Computed values

compound  space group  case  method  remark  result
MgSSeZn  P3m1, No. 156  iron substituting for zinc (site 3 of 4), 25% Fe-doped  PBE  -  lattice parameter along the a axis 4.031 angstrom; c 26.47 angstrom; ⟨d⟩ from the doped site to its 4 NNs 2.438 angstrom; ΔV/V (per-atom volumes) -0.370 %
Mo2SSe6TeW2  P3m1, No. 156  -  GLLB-SC  -  mh* (harmonic average over directions) 1.219 mₑ
LiAg2  P2/m  -  MACE-MPA-0 (machine-learned potential)  without LO-TO splitting  maximum zone-center phonon frequency (no LO-TO splitting) 321 1/cm
CoSn2  -  (101) slab, ~8 Å thick, outermost Sn replaced by Si  r2SCAN  -  E_vac − EF 4.64 eV